Calculated properties

1. gaseous InMe2(iPr-amd), name: (N,N'-diisopropylacetamidinato)dimethylindium: ωB97M-V//ωB97X-D3(BJ) (remark: not checked against measurements; the ion is at best metastable) adiabatic electron affinity (the anion is rearranged) -0.16 eV, anion vertical detachment energy (the anion is rearranged) 1.75 eV
2. gaseous CuBr, name: copper monobromide: CCSD(T)//ωB97X-D3(BJ) adiabatic electron affinity 1.37 eV
3. gaseous RhCp(CO)(NCMe), name: (acetonitrile)(carbonyl)(cyclopentadienyl)rhodium: r2SCAN-D4//ωB97X-D3(BJ) (remark: not checked against measurements; the ion may have a lower form) adiabatic electron affinity (the anion is rearranged) 0.86 eV
4. gaseous FeEt(CO)2, name: dicarbonyl(ethyl)iron: ωB97M-V//ωB97X-D3(BJ) (remark: not checked against measurements; spin-contaminated) adiabatic electron affinity (the anion is rearranged) 1.11 eV
5. gaseous MoCl3(NCMe), name: (acetonitrile)trichloromolybdenum: PBE0-D3(BJ)//ωB97X-D3(BJ) (remark: not checked against measurements; the ion may have a lower form) adiabatic electron affinity (the anion is rearranged) 2.54 eV
6. gaseous ZrPh(OMe)3, name: trimethoxo(phenyl)zirconium: PBE0-D3(BJ)//ωB97X-D3(BJ) (remark: not checked against measurements; the ion is at best metastable) adiabatic electron affinity -0.08 eV, anion vertical detachment energy 0.85 eV
7. gaseous Rh(vtms), name: (vinyltrimethylsilane)rhodium: ωB97M-V//ωB97X-D3(BJ) (remark: not checked against measurements) adiabatic electron affinity 0.60 eV
8. gaseous Co(CO)2(NO)(NH3), name: amminedicarbonyl(nitrosyl)cobalt: PBE0-D3(BJ)//ωB97X-D3(BJ) (remark: not checked against measurements) adiabatic electron affinity (the anion is in loosely held pieces) 1.02 eV, anion vertical detachment energy (the anion is in loosely held pieces) 2.29 eV